Na2Ni2F9 (sodium nickel fluoride) [R3, #146] was studied in r²SCAN+U (remark: the magnetic order is undecided), where its largest atom-resolved magnetic moment equals 2.15 Bohr magnetons, its μ_0M equals 0.23 T and its FM stabilisation energy against the most favourable competing order equals 0.0 meV per magnetic atom.
MnPd(CN)2 [R-3m] was studied in r²SCAN, where its largest atom-resolved magnetic moment equals 4.05 Bohr magnetons, its μ_0M equals 0.00 T, its Fermi-level spin polarization magnitude equals 0.0 % and its FM stabilisation energy against the most favourable competing order equals -57 meV per magnetic atom.